{"compound": "Ta3WC4", "space_group": "Pm-3m", "method": "MACE-MPA-0 (machine-learned potential)", "remark": "without LO-TO splitting", "highest-frequency Γ mode without LO–TO splitting [1/cm]": 506}
{"compound": "AuAgPb6", "space_group": "R-3m, No. 166", "method": "PET-OMat-S (machine-learned potential)", "remark": "without LO-TO splitting", "highest-frequency Γ mode without LO–TO splitting [1/cm]": 79}
{"compound": "Al2SeS", "system": "sheet, on the lattice of Ga2SeS", "method": "CHGNet 0.3.0 (machine-learned potential)", "remark": "without LO-TO splitting", "highest-frequency Γ mode without LO–TO splitting [1/cm]": 445}
{"compound": "Li2SbNbO6", "space_group": "R-3, No. 148", "method": "GGA-PBE", "remark": "without LO-TO splitting", "highest-frequency Γ mode without LO–TO splitting [1/cm]": 796}